Simulation summary

Q: What does r²SCAN give for V6IrSb (space group Pm-3)?
A: The shear modulus is 95 GPa and the Young's modulus is 249 GPa.

Task: estimate the r²SCAN result for MgZn2-type GdOs2.
Answer: shear modulus 48 GPa and Young's modulus 133 GPa

Q: What does PBE give for TiCoGe (space group P-62m, no. 189)?
A: The shear modulus is 74.9 GPa and the Young's modulus is 195 GPa.

Task: estimate the r2SCAN+rVV10 result for RbSm(CO3)2 (space group C2/c, no. 15).
Answer: shear modulus 25 GPa and Young's modulus 67 GPa

Q: What does PBE give for CeRh3 (space group Pm-3m, no. 221)?
A: The shear modulus is 72.1 GPa and the Young's modulus is 190 GPa.

Task: estimate the r2SCAN+rVV10 result for CaCu3O4 (space group Cmmm, no. 65).
Answer: shear modulus 49 GPa and Young's modulus 128 GPa

Q: What does PBE give for HfCuSn (space group P63mc)?
A: The shear modulus is 59 GPa and the Young's modulus is 150 GPa.

Task: estimate the r²SCAN result for Cr3GaC (space group Pm-3m, no. 221).
Answer: shear modulus 125.5 GPa and Young's modulus 292 GPa